crystal & space group & case & functional & remark & calculated band gap [eV] \\
\hline
Au2BrI & P42cm & - & HSE06+D3(BJ) & doubtful: it relaxed to a cell whose proportions differ from the given one's by over 8% & 2.40 \\
Cd4ZnSTe4 & R3m, no. 160 & -1.5% (11-20) biaxial strain, out-of-plane dimension fixed & HSE06 hybrid DFT & - & 1.20 \\